Calculated properties

Ta2Te (P4/nmm, tetragonal) | r2SCAN | root-mean-square Fermi velocity 2.30 10⁵ m/s | difference between the highest and the lowest plasma frequency in r2SCAN 1.04 eV
LuReB2 (Pnma) | r2SCAN | root-mean-square Fermi velocity 2.68 10⁵ m/s
RhRu2YB2 (Cmmm, orthorhombic) | r2SCAN | root-mean-square Fermi velocity 4.14 10⁵ m/s
BeNiTa4 (P4/mcc, tetragonal) | r2SCAN | root-mean-square Fermi velocity 2.79 10⁵ m/s
Rh2CaB2 (Fddd, orthorhombic) | r2SCAN | root-mean-square Fermi velocity 4.42 10⁵ m/s
Y2Lu3Ge3 (P6_3/mcm, hexagonal) | r2SCAN | root-mean-square Fermi velocity 2.43 10⁵ m/s
Y2La3Si3 (P6_3/mcm, hexagonal) | r2SCAN | root-mean-square Fermi velocity 2.66 10⁵ m/s
Ba3Sr2Ge3 (Cmcm) | r2SCAN | root-mean-square Fermi velocity 2.01 10⁵ m/s
RuY2Si2 (C2/m, monoclinic) | r2SCAN | root-mean-square Fermi velocity 2.57 10⁵ m/s | ratio of the middle to the lowest plasma frequency 1.3
TiPdP (Pnma) | r2SCAN | root-mean-square Fermi velocity 2.40 10⁵ m/s
La2C2H (C2/c, monoclinic) | r2SCAN | root-mean-square Fermi velocity 3.35 10⁵ m/s | ratio of the middle to the lowest plasma frequency 1.7
PdMnAs (P-62m, hexagonal) | r2SCAN | root-mean-square Fermi velocity 5.01 10⁵ m/s | excess of the majority spin's squared plasma frequency over the minority's 8.7 eV²